With HISS, we obtain for Ca2LaAlN (calcium lanthanum aluminum nitride) [P4/mmm, No. 123] (constrained to the Ca2LaInN lattice) a calculated bandgap of 0.00 eV.